Calculated properties

La2BiTe in R-3m | linear response in PBEsol | EPC constant λ: 0.24
Ti3C2As in P6_3/mmc | linear response in PBEsol | EPC constant λ: 0.66
LiSrCu2P2 in P-3m1 | linear response in PBEsol | EPC constant λ: 0.25
AgCu2AsTe4 in I-42m | linear response in PBEsol | EPC constant λ: 0.21
perovskite Sc3AlN | linear response in r2SCAN | EPC constant λ: 0.19
LiZr3P4 in I4/mmm | linear response in PBEsol | EPC constant λ: 0.35
Nb3B4 in Immm | linear response in r2SCAN | EPC constant λ: 0.35
PaAsO in P4/nmm | linear response in PBEsol | EPC constant λ: 0.15
La3Mg in Pm-3m | linear response in PBEsol | EPC constant λ: 1.35
half-Heusler MgNiSb in F-43m | linear response in PBEsol | EPC constant λ: 0.26
AuTl2 in I4/mcm | linear response in r2SCAN | EPC constant λ: 1.06
GaAlB in P-3m1 | linear response in PBEsol | EPC constant λ: 0.73